With HSE03, we obtain for the (11-20) surface of 4H-silver (4.3 Å film) (remark: doubtful: it includes the strain energy of another functional's geometry) a surface formation energy of 0.91 J m-2. When Ag (Fm-3m) is measured, the mean surface energy is 1.13 J/m² (solid-vapor).